Computed values

a-HfO2 with an OH site density of 6.7 sites/nm², reaction HfCl4 → HfCl3* + Cl* at a full inhibitor layer of HCOOH (bound by HCOOH + OH* → CHO2* + H2O; 6.7 per nm²), surface cell area 1.19 nm², p = 10 Pa; transition-state theory on r²SCAN+rVV10 (remark: not checked against measurements; from a constrained structure, not a true saddle; one patch of a glass that a learned potential made; other bonds change too; the product can fall back, so it assumes a further step that takes 1 s; with estimated vibrations); log10 of the net rate per site in s⁻¹, ignoring competing reactions (150 °C): -15.0; log10 of the net rate per site in s⁻¹, ignoring competing reactions (250 °C): -14.6; log10 of the net rate per site in s⁻¹, ignoring competing reactions (350 °C): -14.4